DFT results

## gaseous SbOF, name: fluorooxoantimony
r2SCAN-D4//ωB97X-D3(BJ) results
remark: not checked against measurements
vertical ionization energy: 10.65 eV
adiabatic ionization energy: 10.27 eV
vertical electron affinity: 1.50 eV
adiabatic electron affinity: 1.71 eV
anion vertical detachment energy: 1.77 eV

## gaseous TaHF3, name: trifluorohydridotantalum
CCSD(T)//ωB97X-D3(BJ) results
remark: not checked against measurements
vertical ionization energy: 8.45 eV
adiabatic ionization energy: 7.64 eV
vertical electron affinity: 0.56 eV
adiabatic electron affinity: 1.34 eV
anion vertical detachment energy: 2.11 eV

## gaseous H2S, name: hydrogen sulfide
CCSD(T)//ωB97X-D3(BJ) results
vertical ionization energy: 10.43 eV

## gaseous GaCl(OEt), name: chloro(ethoxo)gallium
CCSD(T)//ωB97X-D3(BJ) results
remark: not checked against measurements
vertical ionization energy: 8.62 eV
adiabatic ionization energy: 7.52 eV
vertical electron affinity: 2.04 eV
adiabatic electron affinity: 2.74 eV
anion vertical detachment energy: 3.39 eV

## gaseous SiH3(OiPr), name: isopropoxysilane
PBE0-D3(BJ)//ωB97X-D3(BJ) results
remark: not checked against measurements
vertical ionization energy: 9.99 eV
adiabatic ionization energy: 9.49 eV

## gaseous AsBr2, name: arsenic dibromide
PBE0-D3(BJ)//ωB97X-D3(BJ) results
remark: not checked against measurements
vertical ionization energy: 8.51 eV
adiabatic ionization energy: 8.41 eV
vertical electron affinity: 1.61 eV

## gaseous ReOCl3, name: trichlorooxorhenium
B2GP-PLYP-D3(BJ)//ωB97X-D3(BJ) results
remark: not checked against measurements
vertical ionization energy: 8.76 eV
adiabatic ionization energy: 8.65 eV
vertical electron affinity: 2.24 eV
adiabatic electron affinity: 2.55 eV
anion vertical detachment energy: 2.82 eV

## gaseous MoHF3, name: trifluorohydridomolybdenum
PBE0-D3(BJ)//ωB97X-D3(BJ) results
remark: not checked against measurements
vertical ionization energy: 9.93 eV
adiabatic ionization energy: 9.53 eV
vertical electron affinity: 0.42 eV
adiabatic electron affinity: 1.40 eV
anion vertical detachment energy: 2.51 eV

## gaseous ZrF4(NHMe2), name: (dimethylamine)tetrafluorozirconium
B2GP-PLYP-D3(BJ)//ωB97X-D3(BJ) results
remark: not checked against measurements
vertical ionization energy: 11.23 eV
adiabatic ionization energy (the cation is in loosely held pieces): 8.95 eV

## gaseous In(CH2SiMe3)Cl2, name: dichloro(trimethylsilylmethyl)indium
ωB97M-V//ωB97X-D3(BJ) results
remark: not checked against measurements
vertical ionization energy: 9.95 eV
adiabatic ionization energy: 9.16 eV
vertical electron affinity: 0.17 eV
adiabatic electron affinity: 1.72 eV
anion vertical detachment energy: 2.70 eV

## gaseous CO2, name: carbon dioxide
ωB97M-V//ωB97X-D3(BJ) results
vertical ionization energy: 13.79 eV
adiabatic ionization energy: 13.68 eV

## gaseous Rh(MeCp)(CO), name: carbonyl(methylcyclopentadienyl)rhodium
B2GP-PLYP-D3(BJ)//ωB97X-D3(BJ) results
remark: not checked against measurements; a ground state's spin is unsure
vertical ionization energy: 6.89 eV
adiabatic ionization energy: 6.75 eV
vertical electron affinity: 1.24 eV
adiabatic electron affinity: 1.53 eV

## gaseous Ga(acac)3, name: tris(acetylacetonato)gallium
ωB97M-V//ωB97X-D3(BJ) results
remark: not checked against measurements
vertical ionization energy: 8.17 eV
adiabatic ionization energy: 7.51 eV
adiabatic electron affinity: 0.10 eV
anion vertical detachment energy: 0.56 eV

## gaseous Ru(dmae), name: (2-dimethylaminoethoxo)ruthenium
PBE0-D3(BJ)//ωB97X-D3(BJ) results
remark: not checked against measurements; a ground state's spin is unsure
vertical ionization energy: 5.62 eV
adiabatic ionization energy: 5.57 eV
adiabatic electron affinity: 0.56 eV

## gaseous AlMe2(OMe), name: methoxodimethylaluminium
CCSD(T)//ωB97X-D3(BJ) results
remark: not checked against measurements
vertical ionization energy: 9.96 eV
adiabatic ionization energy: 9.11 eV

## gaseous LaF3, name: lanthanum trifluoride
ωB97M-V//ωB97X-D3(BJ) results
vertical ionization energy: 12.73 eV
adiabatic ionization energy: 11.67 eV

## gaseous PbOF2, name: difluorooxolead
r2SCAN-D4//ωB97X-D3(BJ) results
remark: not checked against measurements
vertical ionization energy: 11.03 eV
adiabatic ionization energy: 10.79 eV
vertical electron affinity: 2.50 eV
adiabatic electron affinity: 4.04 eV

## gaseous BCl3(NH3), name: amminetrichloroboron
PBE0-D3(BJ)//ωB97X-D3(BJ) results
remark: not checked against measurements
vertical ionization energy: 10.13 eV
adiabatic ionization energy: 9.83 eV

## gaseous BaMe2, name: dimethylbarium
ωB97M-V//ωB97X-D3(BJ) results
remark: not checked against measurements
vertical ionization energy: 6.99 eV
adiabatic ionization energy: 6.29 eV
vertical electron affinity: 0.41 eV
adiabatic electron affinity: 0.48 eV
anion vertical detachment energy: 0.48 eV

## gaseous Mo(iPr)Cl5, name: pentachloro(isopropyl)molybdenum
PBE0-D3(BJ)//ωB97X-D3(BJ) results
remark: not checked against measurements
vertical ionization energy: 9.24 eV
adiabatic ionization energy (the cation is rearranged): 6.58 eV
vertical electron affinity: 3.69 eV
adiabatic electron affinity: 3.96 eV
anion vertical detachment energy: 4.19 eV

## gaseous WF5(OSiMe3), name: pentafluoro(trimethylsiloxo)tungsten
ωB97M-V//ωB97X-D3(BJ) results
remark: not checked against measurements
vertical ionization energy: 11.25 eV
adiabatic ionization energy: 9.98 eV
vertical electron affinity: 1.97 eV
adiabatic electron affinity: 2.62 eV
anion vertical detachment energy: 3.36 eV

## gaseous Mo(acac)2, name: bis(acetylacetonato)molybdenum
r2SCAN-D4//ωB97X-D3(BJ) results
remark: not checked against measurements; an electronic state is unsure
vertical ionization energy: 6.34 eV

## gaseous AsH2I, name: iodoarsine
B2GP-PLYP-D3(BJ)//ωB97X-D3(BJ) results
vertical ionization energy: 9.22 eV

## gaseous Si2Cl6, name: hexachlorodisilane (HCDS)
PBE0-D3(BJ)//ωB97X-D3(BJ) results
vertical ionization energy: 10.35 eV
adiabatic ionization energy: 9.63 eV

## gaseous HfClBr3, name: tribromochlorohafnium
r2SCAN-D4//ωB97X-D3(BJ) results
remark: not checked against measurements
vertical ionization energy: 10.31 eV
adiabatic ionization energy: 10.35 eV
vertical electron affinity: 0.72 eV
adiabatic electron affinity: 1.24 eV
anion vertical detachment energy: 2.22 eV

## gaseous CrO2(OH)2, name: dihydroxodioxochromium
CCSD(T)//ωB97X-D3(BJ) results
remark: not checked against measurements; spin-contaminated
vertical ionization energy: 12.07 eV
adiabatic ionization energy: 11.44 eV

## gaseous CH3Cl, name: chloromethane
r2SCAN-D4//ωB97X-D3(BJ) results
remark: this method's mean absolute error is over its lab check's limit
vertical ionization energy: 11.13 eV

## gaseous BMe2(SMe), name: (methanethiolato)dimethylborane
ωB97M-V//ωB97X-D3(BJ) results
remark: not checked against measurements
vertical ionization energy: 9.39 eV
adiabatic ionization energy: 8.95 eV

## gaseous Mo(cod)(CO)2, name: dicarbonyl(1,5-cyclooctadiene)molybdenum
r2SCAN-D4//ωB97X-D3(BJ) results
remark: not checked against measurements
vertical ionization energy: 6.59 eV
adiabatic ionization energy: 6.43 eV
vertical electron affinity: 0.92 eV
adiabatic electron affinity: 1.20 eV
anion vertical detachment energy: 1.47 eV

## gaseous SnHBr3, name: tribromohydridotin
B2GP-PLYP-D3(BJ)//ωB97X-D3(BJ) results
remark: not checked against measurements
vertical ionization energy: 10.83 eV
adiabatic ionization energy: 10.08 eV
vertical electron affinity: 0.80 eV
adiabatic electron affinity: 2.05 eV
anion vertical detachment energy: 3.13 eV

## gaseous Sn(vinyl), name: vinyltin
B2GP-PLYP-D3(BJ)//ωB97X-D3(BJ) results
remark: not checked against measurements
vertical ionization energy: 6.71 eV
adiabatic ionization energy: 6.68 eV
vertical electron affinity: 0.93 eV
adiabatic electron affinity: 0.98 eV
anion vertical detachment energy: 1.00 eV

## gaseous AlMe2(CF3), name: dimethyl(trifluoromethyl)aluminium
r2SCAN-D4//ωB97X-D3(BJ) results
remark: this method's mean absolute error is over its lab check's limit
vertical ionization energy: 10.02 eV